[DFT (r2SCAN)] LiMn(PO4)(OH) [P-1]: calculated density = 3.34 g/cm3, E_hull (compound itself excluded from the hull) = -2 meV/atom, E_coh per atom = 4.92 eV per atom
[DFT (r2SCAN)] cubic potassium hexabromoplatinate [Fm3̄m]: calculated density = 4.47 g/cm3, E_hull (compound itself excluded from the hull) = -86 meV/atom, E_coh per atom = 2.86 eV per atom; vs experimental value: density 4.66 g/cm³
[DFT (r2SCAN)] Ge₄H₇P₃ [P1]: calculated density = 2.87 g/cm3, E_hull (compound itself excluded from the hull) = 24 meV/atom, E_coh per atom = 3.00 eV per atom
[DFT (r2SCAN)] Li2NbH7 [I4/mmm]: calculated density = 2.20 g/cm3, E_hull (compound itself excluded from the hull) = 47 meV/atom, E_coh per atom = 2.82 eV per atom
[r²SCAN+rVV10] MnNiS₂ [R3m]: calculated density = 4.35 g/cm3, E_coh per atom = 4.33 eV per atom
[PBE0] Ba3Ni2O4(PO4)2 [C2/m]: calculated density = 4.90 g/cm3
[DFT (r2SCAN)] Cd₄KP₃ [Amm2]: calculated density = 4.69 g/cm3, E_coh per atom = 2.17 eV per atom
[DFT-PBE] BiLi₇S₂ [I4₁md]: calculated density = 3.13 g/cm3, E_hull (compound itself excluded from the hull) = 49 meV/atom, E_coh per atom = 2.97 eV per atom